DFT results

Rb₂FeI₄ in P2₁ by r²SCAN+rVV10 -> ρ 4.12 g/cm^3, E_compound − E_competing phases -1 meV per atom, atomisation energy per atom 2.90 eV atom⁻¹
W₃Se₄Br₂Cl₂ in Cm by r²SCAN+rVV10 -> ρ 7.25 g/cm^3, E_compound − E_competing phases -8 meV per atom, atomisation energy per atom 4.52 eV atom⁻¹
La₄NpN₅ in I4/mmm by DFT (r2SCAN) -> ρ 8.01 g/cm^3, E_compound − E_competing phases 13 meV per atom, atomisation energy per atom 5.94 eV atom⁻¹, density of states at the Fermi energy 0.32 per eV per atom
Cs4CoO4 in P-421c by DFT-PBE -> ρ 4.29 g/cm^3, atomisation energy per atom 3.44 eV atom⁻¹
DyMo₂Al₄ in I4/mmm by DFT (r2SCAN) -> ρ 6.39 g/cm^3, E_compound − E_competing phases 9 meV per atom, density of states at the Fermi energy 0.45 per eV per atom
Cs₂Cr₃ThO₁₂ in R32 by DFT-PBEsol -> ρ 3.89 g/cm^3
Cs₂CdGeS₄ in C2 by DFT-PBE -> ρ 3.44 g/cm^3, atomisation energy per atom 3.16 eV atom⁻¹
MgPd2Ag in I4/mmm by DFT (r2SCAN) -> ρ 9.03 g/cm^3, E_compound − E_competing phases 9 meV per atom, atomisation energy per atom 3.63 eV atom⁻¹, density of states at the Fermi energy 0.24 per eV per atom
K2CoPdF6 in Fm-3m by r²SCAN+U -> ρ 4.10 g/cm^3
Ca2TiReO6 in P21/c by DFT (r2SCAN) -> ρ 5.95 g/cm^3, atomisation energy per atom 6.23 eV atom⁻¹
Sr₂FeMoO₆ in I4/m by r²SCAN+U -> ρ 5.71 g/cm^3, density of states at the Fermi energy 0.11 per eV per atom [measured: density 5714 kg/m³ (tetragonal double perovskite)]
Y₂ScC₄S in Imm2 by DFT (r2SCAN) -> ρ 4.22 g/cm^3, E_compound − E_competing phases 105 meV per atom, atomisation energy per atom 6.54 eV atom⁻¹, density of states at the Fermi energy 0.32 per eV per atom
BaCu₃O₄ in P4/mmm by DFT (r2SCAN) -> ρ 5.44 g/cm^3, atomisation energy per atom 4.43 eV atom⁻¹, density of states at the Fermi energy 0.201 per eV per atom
CaBeF4 in I41/amd by DFT-PBE -> ρ 2.77 g/cm^3, atomisation energy per atom 5.33 eV atom⁻¹
KMnF₄ in P2₁/c by DFT-PBE -> ρ 2.93 g/cm^3, atomisation energy per atom 4.21 eV atom⁻¹
Al₂SiCN₂ in R3m by DFT (r2SCAN) -> ρ 3.25 g/cm^3, E_compound − E_competing phases 35 meV per atom, atomisation energy per atom 6.00 eV atom⁻¹